Computed values

hexagonal NbSiC2 (P63mc, no. 186) by SevenNet-0 (machine-learned potential) => mean atomic volume 12.3 A^3/atom
orthorhombic Cd3PSb (Cmme, no. 67) by PET-OMat-S (machine-learned potential) => mean atomic volume 27.7 A^3/atom